Simulation summary

the gas-phase dissociation ZrCl3(NHtBu) → ZrCl3 + NHtBu; ωB97M-V//ωB97X-D3(BJ) (remark: not checked against measurements); energy required to break the bond at T = 0 K: 4.15 eV
reaction FeF3(g) → FeF2(g) + F(g); B2GP-PLYP-D3(BJ)//ωB97X-D3(BJ) (remark: not checked against measurements); energy required to break the bond at T = 0 K: 3.36 eV
reaction SnCl2(NH3)(g) → SnCl(NH3)(g) + Cl(g); B2GP-PLYP-D3(BJ)//ωB97X-D3(BJ) (remark: not checked against measurements); energy required to break the bond at T = 0 K: 4.14 eV
gas-phase dissociation GaMe(tBu) → Ga(tBu) + CH3; CCSD(T)//ωB97X-D3(BJ) (remark: not checked against measurements); energy required to break the bond at T = 0 K: 1.43 eV